Calculations on the reaction Hf(NMe2)4 → Hf(NMe2)3* + NMe2* (Hf(NMe2)4 = tetrakis(dimethylamido)hafnium) at a full inhibitor layer of pentanenitrile (bound by BuCN → C5H8N* + ½ H2; 2.5 per nm²) on clean (0001) surface of ruthenium (surface cell area 1.57 nm², p = 10 Pa) with transition-state theory on rev-vdW-DF2//r²SCAN+rVV10 (remark: not checked against measurements; an unconfirmed saddle; the inhibitors move aside, over an unknown barrier; the product can fall back, so it assumes a further step that takes 1 s; with estimated vibrations) yield a log₁₀ of the net reaction rate per surface site (s⁻¹) at 150 °C, side reactions ignored of -25.5, a log₁₀ of the net reaction rate per surface site (s⁻¹) at 250 °C, side reactions ignored of -24.5 and a log₁₀ of the net reaction rate per surface site (s⁻¹) at 350 °C, side reactions ignored of -23.7. Calculations on the reaction [C5H4N]* + Ru(PhEt)(Et-chd) → [C5H4N]Ru(PhEt)* + Et-chd (Ru(PhEt)(Et-chd) = (1-ethyl-1,4-cyclohexadiene)(ethylbenzene)ruthenium) at a full inhibitor layer of pyridine (bound by pyridine → C5H4N* + ½ H2; 4.7 per nm²) on clean (111) surface of copper (surface cell area 1.48 nm², p = 10 Pa) with transition-state theory on rev-vdW-DF2//r²SCAN+rVV10 (remark: not checked against measurements; a surface atom is drawn up, over an unknown barrier; from a constrained structure, not a true saddle; the final products' energy is unknown; with estimated vibrations) yield a log₁₀ of the net reaction rate per surface site (s⁻¹) at 150 °C, side reactions ignored of -34.8, a log₁₀ of the net reaction rate per surface site (s⁻¹) at 250 °C, side reactions ignored of -28.0 and a log₁₀ of the net reaction rate per surface site (s⁻¹) at 350 °C, side reactions ignored of -23.4. With transition-state theory on optB88-vdW//r²SCAN+rVV10, we obtain for the reaction O-H* + Ta(NMe2)5 → O-Ta(NMe2)4* + HNMe2 (Ta(NMe2)5 = pentakis(dimethylamido)tantalum) on disordered RuO₂ on Ru(0001) with an OH density of 3.8 nm⁻² (ruthenium native-oxide model) (surface cell area 1.57 nm², p = 10 Pa) (remark: r2SCAN+rVV10 missed its lab check on sticking probabilities; a structure isn't fully relaxed; its electronic state is in doubt; one patch of a glass that a learned potential made) a log₁₀ of the net reaction rate per surface site (s⁻¹) at 150 °C, side reactions ignored of 4.1, a log₁₀ of the net reaction rate per surface site (s⁻¹) at 250 °C, side reactions ignored of 4.1, a log₁₀ of the net reaction rate per surface site (s⁻¹) at 350 °C, side reactions ignored of 4.0 and a log₁₀ of the net reaction rate per surface site (s⁻¹) at 450 °C, side reactions ignored of 4.0. With transition-state theory on optB88-vdW//r²SCAN+rVV10, we obtain for MoCl5 adsorbed on a full inhibitor layer of benzenethiol (bound by PhSH → C6H5S* + ½ H2; 2.0 per nm²), less one molecule per cell, on clean (110) surface of molybdenum (A = 1.54 nm² per cell) (remark: not checked against measurements; its electronic state is in doubt; with estimated vibrations) an Arrhenius activation energy of molecular desorption at 400 °C of 6.27 eV, a log10[k_des,mol (s⁻¹)] at 250 °C of -42.4, a log10[k_des,mol (s⁻¹)] at 400 °C of -28.9 and a log10[k_des,mol (s⁻¹)] at 550 °C of -20.4. Calculations on the reaction [C4H9S]* + HfCl4 → Cl* + [C4H9S]HfCl3 at a full inhibitor layer of butanethiol (bound by BuSH + NH2* → C4H9S* + NH3; 3.4 per nm²) on Si(100)-(2×1) surface with one NH₂ and one H per dimer and all NH₂ groups aligned on one side of the row (A = 1.18 nm² per cell) with HSE06-D3(BJ)//r²SCAN+rVV10 (remark: not checked against measurements; an unconfirmed saddle) yield an apparent activation energy relative to the separated reactants of 0.32 eV and an activation energy Ea referenced to the adsorbed state of 1.40 eV. With RPBE//r²SCAN+rVV10, we obtain for the reaction Ru(EtCp)(dmpd) → Ru(EtCp)* + dmpd* (Ru(EtCp)(dmpd) = (2,4-dimethylpentadienyl)(ethylcyclopentadienyl)ruthenium) on clean (0001) surface of cobalt (A = 0.84 nm² per cell) (remark: not checked against measurements) a final-state energy with products adsorbed, relative to reactants at infinite separation of 1.10 eV. Calculations on H2O adsorbed on a full inhibitor layer of trimethoxy(propyl)silane (bound by Si(nPr)(OMe)3 + H* → SiC5H13O2* + CH4O; 1.8 per nm²) on TiN(111), with a full layer of O in the places of the next N, and H on one O in three (1.62 nm² cell, gas at 10 Pa) with transition-state theory on r²SCAN+rVV10 (remark: this method missed its lab check on layers' densities and losses) yield a common logarithm of the fraction of sites occupied by the intact molecule at equilibrium at 250 °C, disregarding reactions of -5.1. Calculations on MoO2Cl2 adsorbed on a full inhibitor layer of acetic acid (bound by AcOH + OH* → C2H3O2* + H2O; 4.1 per nm²) on amorphous MoO3 with 4.1 OH per nm² (a model of molybdenum's native oxide) (1.46 nm² cell) with optB88-vdW//r²SCAN+rVV10 (remark: not checked against measurements; a structure isn't fully relaxed; one patch of a glass that a learned potential made; the reference layer relaxed to a lower form) yield an adsorption energy of the intact molecule, negative when bound of -0.80 eV. With optB88-vdW//r²SCAN+rVV10, we obtain for the reaction LaCp3 → LaCp3* (between the inhibitors; LaCp3 = tris(cyclopentadienyl)lanthanum) at a full inhibitor layer of (dimethylamino)trimethylsilane (bound by SiMe3(NMe2) → SiC5H14N* + ½ H2; 2.0 per nm²) on clean (110) surface of tungsten (A = 1.48 nm² per cell) (remark: not checked against measurements; may include the layer's own decomposition; the inhibitors move aside, over an unknown barrier; the top is only an upper limit; the top may be a constrained point on the way into the layer) an activation energy Ea referenced to the adsorbed state of 0.54 eV. With transition-state theory on HSE06-D3(BJ)//r²SCAN+rVV10, we obtain for the reaction O-H* + Ru(acac)2(CO)2 → O-Ru(acac)(CO)2* + Hacac (Ru(acac)2(CO)2 = bis(acetylacetonato)dicarbonylruthenium) on amorphous Al₂O₃ with 7.2 OH/nm² (surface cell area 2.22 nm², p = 10 Pa) (remark: not checked against measurements; one patch of a glass that a learned potential made; the slab has a lower form) an Arrhenius activation energy for desorption of the gaseous product at 250 °C of 1.30 eV and a log10 of the desorption rate constant of the gaseous product in s⁻¹ at 250 °C of 6.4. With transition-state theory on optB88-vdW//r²SCAN+rVV10, we obtain for tetrakis(dimethylamido)hafnium adsorbed on clean distorted cubic-phase TaN(100) (A = 1.54 nm² per cell) (remark: not checked against measurements; a structure isn't fully relaxed; includes a rearrangement of the surface; its electronic state is in doubt; the ideal slab's distortion is peculiar to this cell) an Arrhenius activation energy of molecular desorption at 250 °C of 3.63 eV, a log10[k_des,mol (s⁻¹)] at 150 °C of -19.4, a log10[k_des,mol (s⁻¹)] at 250 °C of -11.1, a log10[k_des,mol (s⁻¹)] at 350 °C of -5.5 and a log10[k_des,mol (s⁻¹)] at 450 °C of -1.5. With rev-vdW-DF2//r²SCAN+rVV10, we obtain for the reaction Si-H* + Ru(PhEt)(Et-chd) → Si-Ru(PhEt)(Et-chd·H)* (Ru(PhEt)(Et-chd) = (1-ethyl-1,4-cyclohexadiene)(ethylbenzene)ruthenium) on SiC (4H polytype, (0001) surface, one H bound to each top Si) (A = 0.98 nm² per cell) (remark: r2SCAN+rVV10 missed its lab check on barriers; a lower path may exist; crowded by its periodic images; its electronic state is in doubt; on the hexagonally stacked one of this polytype's two terraces; the path was followed in a higher electronic state; the saddle may be that of another motion) an activation energy Ea referenced to the adsorbed state of 3.06 eV. With transition-state theory on ωB97M-V//r²SCAN+rVV10, we obtain for H2 adsorbed on a-HfO₂ surface (6.7 OH·nm⁻²) after conversion of Mo(CO)₆ to Mo(CO)₅* with CO evolution (surface cell area 1.19 nm², p = 10 Pa) (remark: not checked against measurements; one patch of a glass that a learned potential made) a common logarithm of the fraction of sites occupied by the intact molecule at equilibrium at 250 °C, disregarding reactions of -7.8. With transition-state theory on ωB97M-V//r²SCAN+rVV10, we obtain for the reaction O-H* + Ru(acac)2(CO)2 → O-Ru(acac)(CO)2* + Hacac (Ru(acac)2(CO)2 = bis(acetylacetonato)dicarbonylruthenium) at a full inhibitor layer of (dimethylamino)trimethylsilane (bound by SiMe3(NMe2) + H* → SiC3H9* + C2H7N; 2.8 per nm²), less one molecule per cell, on amorphous SiO₂ with 4.1 OH/nm² (surface cell area 1.45 nm², p = 10 Pa) (remark: not checked against measurements; crowded by its periodic images; from a constrained structure, not a true saddle; one patch of a glass that a learned potential made; the slab has a lower form; the top may be a constrained point on the way into the layer; with estimated vibrations) an Arrhenius activation energy of the surface reaction starting from the adsorbed state at 250 °C of 0.78 eV and a log k (base 10, k in s⁻¹) for the surface reaction from the adsorbed state at 250 °C of 3.5. With transition-state theory on rev-vdW-DF2//r²SCAN+rVV10, we obtain for the reaction O-H* + Ru(PhEt)(Et-chd) → O-Ru(Et-chd)(PhEt·H)* (Ru(PhEt)(Et-chd) = (1-ethyl-1,4-cyclohexadiene)(ethylbenzene)ruthenium) on amorphous Si2N2O with 1.7 NH2, 3.4 OH and 3.4 NH per nm² (1.18 nm² cell, gas at 10 Pa) (remark: this method missed its lab check on sticking probabilities; a higher saddle may lie on the way; a lower path may exist; an unconfirmed saddle; crowded by its periodic images; from a constrained structure, not a true saddle; its edge-sharing tetrahedra may be unusually reactive; one patch of a glass that a learned potential made; the product can fall back, so it assumes a further step that takes 1 s; the slab has a lower form; with estimated vibrations) a log₁₀ of the net reaction rate per surface site (s⁻¹) at 150 °C, side reactions ignored of -20.4, a log₁₀ of the net reaction rate per surface site (s⁻¹) at 250 °C, side reactions ignored of -19.6, a log₁₀ of the net reaction rate per surface site (s⁻¹) at 350 °C, side reactions ignored of -19.0 and a log₁₀ of the net reaction rate per surface site (s⁻¹) at 450 °C, side reactions ignored of -18.6. Calculations on the reaction MoO2Cl2 → MoO2Cl* + Cl* at a full inhibitor layer of butanethiol (bound by BuSH → C4H9S* + ½ H2; 7.0 per nm²), less one molecule per cell, on bare Rh(111) (0.99 nm² cell) with r²SCAN+rVV10 (remark: r2SCAN+rVV10's magnetism here may be an artefact; the reference layer relaxed to a lower form) yield a q_Bader of the reacting Mo atom at the transition state of 2.11 e and a q_Bader of the reacting Cl atom at the transition state of -0.44 e.